{"compound": "MoNbO4", "space_group": "Cmmm, #65", "method": "r2SCAN", "D_calc [g/cm^3]": 5.95, "energy above the convex hull of competing phases [meV per atom]": 57, "energy of cohesion [eV per atom]": 6.32, "electronic DOS g(EF) [per eV per atom]": 0.26}
{"compound": "orthorhombic Ba2SiO4", "space_group": "Pnma", "method": "r2SCAN", "D_calc [g/cm^3]": 5.44, "energy above the convex hull of competing phases [meV per atom]": -76, "energy of cohesion [eV per atom]": 6.14, "experiment": "density 5.4 g/cm³"}
{"compound": "DyMnSi", "space_group": "Pnma", "method": "r2SCAN", "D_calc [g/cm^3]": 7.16, "energy above the convex hull of competing phases [meV per atom]": 7, "electronic DOS g(EF) [per eV per atom]": 0.73}
{"compound": "GaCdAgTe3", "space_group": "Cm, #8", "method": "r²SCAN+rVV10", "D_calc [g/cm^3]": 5.88, "energy above the convex hull of competing phases [meV per atom]": 22, "energy of cohesion [eV per atom]": 2.86}
{"compound": "Ni2Si3", "space_group": "P-3m1, #164", "method": "r2SCAN", "D_calc [g/cm^3]": 5.39, "energy of cohesion [eV per atom]": 4.86, "electronic DOS g(EF) [per eV per atom]": 0.43}
{"compound": "Sr2Mg2Ga15", "space_group": "R-3m", "method": "r2SCAN", "D_calc [g/cm^3]": 5.63, "energy above the convex hull of competing phases [meV per atom]": 126, "energy of cohesion [eV per atom]": 2.79, "electronic DOS g(EF) [per eV per atom]": 0.30}
{"compound": "RuW7Si16O48", "space_group": "C2", "method": "r²SCAN+U", "D_calc [g/cm^3]": 4.93, "energy above the convex hull of competing phases [meV per atom]": 121}
{"compound": "Co3Sn7", "space_group": "Im-3m", "method": "r2SCAN", "D_calc [g/cm^3]": 8.69, "energy above the convex hull of competing phases [meV per atom]": 123, "energy of cohesion [eV per atom]": 3.58, "electronic DOS g(EF) [per eV per atom]": 0.32}
{"compound": "zirconium pyrovanadate (ZrV2O7)", "space_group": "Pa-3, #205", "method": "r²SCAN+U", "D_calc [g/cm^3]": 2.86, "energy above the convex hull of competing phases [meV per atom]": -33, "experiment": "density 3.0223 g/cm³ (cubic, ceramic, 300 K, XRD Rietveld refinement)"}
{"compound": "GaMg3N", "space_group": "Pm-3m, #221", "method": "HSE06", "D_calc [g/cm^3]": 3.34, "energy above the convex hull of competing phases [meV per atom]": 111}
{"compound": "disodium tin trioxide (Na2SnO3)", "space_group": "Cmcm, #63", "system": "NM calculation", "method": "r²SCAN+rVV10", "D_calc [g/cm^3]": 4.07, "energy of cohesion [eV per atom]": 4.17}
{"compound": "TiTe7S16", "space_group": "C2, #5", "system": "NM calculation", "method": "HSE06+D3", "D_calc [g/cm^3]": 4.18}
{"compound": "Pd2PrAs2", "space_group": "I4/mmm, #139", "method": "r2SCAN", "D_calc [g/cm^3]": 8.67, "energy above the convex hull of competing phases [meV per atom]": 28, "electronic DOS g(EF) [per eV per atom]": 0.28}
{"compound": "Bi2O6S", "space_group": "C2/c, #15", "method": "r²SCAN+rVV10", "D_calc [g/cm^3]": 7.80, "energy above the convex hull of competing phases [meV per atom]": -61, "energy of cohesion [eV per atom]": 4.32}
{"compound": "Zr5HfC5", "space_group": "C2/m, #12", "method": "r2SCAN", "D_calc [g/cm^3]": 7.41, "energy above the convex hull of competing phases [meV per atom]": 51, "energy of cohesion [eV per atom]": 7.56, "electronic DOS g(EF) [per eV per atom]": 0.32}
{"compound": "Zr16Bi15LuO56", "space_group": "R-3m, #166", "method": "r2SCAN", "D_calc [g/cm^3]": 7.53, "energy above the convex hull of competing phases [meV per atom]": 67, "energy of cohesion [eV per atom]": 5.91}
{"compound": "Mo31SiS64", "space_group": "P-6m2, #187", "method": "r²SCAN+rVV10", "D_calc [g/cm^3]": 4.84, "energy above the convex hull of competing phases [meV per atom]": 37, "energy of cohesion [eV per atom]": 4.99}
{"compound": "CaPbB2O6", "space_group": "R-3, #148", "system": "NM calculation", "method": "r2SCAN", "D_calc [g/cm^3]": 5.20, "energy of cohesion [eV per atom]": 5.76}
{"compound": "Cd7Na6S10", "space_group": "Cm, #8", "method": "r²SCAN+rVV10", "D_calc [g/cm^3]": 3.87, "energy above the convex hull of competing phases [meV per atom]": 17, "energy of cohesion [eV per atom]": 3.03}
{"compound": "Cu2CdSiSe3S", "space_group": "Cm", "method": "r2SCAN", "D_calc [g/cm^3]": 5.18, "energy above the convex hull of competing phases [meV per atom]": 7, "energy of cohesion [eV per atom]": 3.52}
{"compound": "Sc8Si7O28P", "space_group": "Cm, #8", "method": "PBEsol", "D_calc [g/cm^3]": 3.39, "energy above the convex hull of competing phases [meV per atom]": 47, "electronic DOS g(EF) [per eV per atom]": 0.18}
{"compound": "Cd2SbI", "space_group": "I-42d, #122", "method": "r²SCAN+rVV10", "D_calc [g/cm^3]": 5.29, "energy above the convex hull of competing phases [meV per atom]": 47, "energy of cohesion [eV per atom]": 1.98}
{"compound": "KFeC6O6N3·4H2O", "space_group": "P2/c, #13", "method": "r²SCAN+rVV10", "D_calc [g/cm^3]": 2.14, "energy above the convex hull of competing phases [meV per atom]": 112, "energy of cohesion [eV per atom]": 4.87}
{"compound": "Ti3PtN", "space_group": "R-3c", "method": "r2SCAN", "D_calc [g/cm^3]": 8.60, "energy above the convex hull of competing phases [meV per atom]": -47, "energy of cohesion [eV per atom]": 6.25, "electronic DOS g(EF) [per eV per atom]": 0.54}